Computed values

At the GGA-PBEsol level, BiSbSTe2 (Cm) shows a formation energy of -0.21 eV/atom.

According to GGA-PBE, AlSr3N3 (P6_3/m) (remark: doubtful: it includes the strain energy of another functional's geometry) has a formation energy of -0.82 eV/atom.

According to GGA-PBE, NbTa3C4 (P4/mmm) has a formation energy of -0.65 eV/atom.

At the LDA level, Ca2N (R-3m) (remark: doubtful: it includes the strain energy of another functional's geometry) shows a formation energy of -0.99 eV/atom.

At the PET-OMAD-S (machine-learned potential) level, PbFCl-type BaHCl shows a formation energy of -1.64 eV/atom.

At the rev-vdW-DF2 level, PbSnGe2 (Pmn2_1) (remark: doubtful: it includes the strain energy of another functional's geometry) shows a formation energy of 0.17 eV/atom.

According to GGA-PBE, a 2D slab of Re2HfS3Se3 has a formation energy of -0.79 eV/atom.

According to r2SCAN+rVV10+SOC, Ga2In2TeS3 (R3m) (remark: doubtful: it includes the strain energy of another functional's geometry) has a formation energy of -0.58 eV/atom.